Computed values

When UPtGe (space group P$\bar{6}$2m) is calculated with PET-OMat-S (machine-learned potential) (remark: without LO-TO splitting), the top optical phonon is 169 cm-1.
We ran GGA-PBEsol on CsAgCdS$_{2}$ (space group I$\bar{4}$m2) (remark: without LO-TO splitting) and found that its top optical phonon is 254 cm-1.
When TaNiCo2 (space group P4/mmm) is calculated with PET-OMat-S (machine-learned potential) (remark: without LO-TO splitting), the top optical phonon is 249 cm-1.
When 4H-Ge (space group P63/mmc) is calculated with r2SCAN meta-GGA (remark: without LO-TO splitting), the top optical phonon is 297 cm-1. Measurements on Ge (diamond, Fd-3m) find a highest zone-centre phonon of 300.7 cm⁻¹ (single crystal, 298 K, Raman scattering).
We ran HSE06 hybrid DFT on ZrNiAuSi$_{2}$ (space group I$\bar{4}$m2) (remark: without LO-TO splitting) and found that its top optical phonon is 540 cm-1.
When PbAl$_{2}$HfO$_{6}$ (space group Amm2) is calculated with GGA-PBEsol (remark: without LO-TO splitting), the top optical phonon is 802 cm-1.
We ran PET-OMAD-S (machine-learned potential) on B$_{5}$PBi$_{2}$Sb$_{2}$ (space group I$\bar{4}$m2) (remark: without LO-TO splitting) and found that its top optical phonon is 648 cm-1.
We ran rVV10 on C$_{6}$H$_{11}$F$_{6}$N$_{2}$P (space group P2$_{1}$/c) (remark: without LO-TO splitting) and found that its top optical phonon is 3233 cm-1.
We ran MACE-MPA-0 (machine-learned potential) on Ca$_{3}$GdNP$_{2}$ (space group Immm) (remark: without LO-TO splitting) and found that its top optical phonon is 467 cm-1.
We ran GGA-PBEsol on YAgCuGa (space group F$\bar{4}$3m) (remark: without LO-TO splitting) and found that its top optical phonon is 190 cm-1.
We ran MACE-MPA-0 (machine-learned potential) on SrNdPd2As2 (space group Imm2) (remark: without LO-TO splitting) and found that its top optical phonon is 191 cm-1.
When MnCr$_{2}$Co$_{3}$ (space group C2/m) is calculated with MACE-MPA-0 (machine-learned potential) (remark: without LO-TO splitting), the top optical phonon is 219 cm-1.
We ran SevenNet-0 (machine-learned potential) on MnVRh$_{10}$ (space group Imm2) (remark: not the ground state; without LO-TO splitting) and found that its top optical phonon is 222 cm-1.
We ran GAM on HfFeSi (space group P4/nmm) (remark: doubtful: it relaxed to a cell whose proportions differ from the given one's by over 8%; without LO-TO splitting) and found that its top optical phonon is 468 cm-1.
We ran GGA-PBEsol on Al$_{2}$Hf$_{2}$O$_{7}$ (space group C2/m) (remark: without LO-TO splitting) and found that its top optical phonon is 891 cm-1.
We ran GGA-PBEsol on Ag3TlZrS4 (space group P-43m) (remark: without LO-TO splitting) and found that its top optical phonon is 385 cm-1.